- BaCu2O2 (#141): strained cells' levels (r2SCAN, without spin-orbit coupling) CBM deformation potential E_def 2.0 eV
- Ti3VC4 (#65): anisotropic Eliashberg theory in r2SCAN anisotropic Migdal–Eliashberg critical temperature T_c (r²SCAN, SOC-corrected where applicable) 3.5 K
- Ba2Ag2Te3 (#12): r2SCAN+rVV10 enthalpy of formation -1.2 eV atom⁻¹
- YWC2 (#62): DFT-r2SCAN ratio of the second-largest to the largest principal plasma energy 0.88, flat-surface solar absorptance 50 %, daylight transmittance at a film thickness of 10 nm 27 %, LSPR quality factor −ε′/ε″ (λ = 633 nm) 0.00, optical reflectance for 633 nm light 48 %, 633 nm reflectivity contrast between light polarizations 6 points
- Cs4Sn2Te7 (#15): r2SCAN+rVV10 enthalpy of formation -0.8 eV atom⁻¹
- magnesium hafnate (MgHfO3) (#161): PBE0 enthalpy of formation -3.3 eV atom⁻¹
- strontium indate (SrIn2O4) (#62), (100) facet: r2SCAN+rVV10 surface energy γ 1.4 J/m²
- Mn3Fe (#47): DFT-r2SCAN avg. imaginary dielectric constant from band-to-band transitions (800–2500 nm) 30.3, spectrally averaged (700–1350 nm) volume-normalised absorption of a small nanosphere in water 4.9 μm² per μm³, spectrally averaged (400–700 nm) volume-normalised absorption of a small nanosphere in water 12.4 μm² per μm³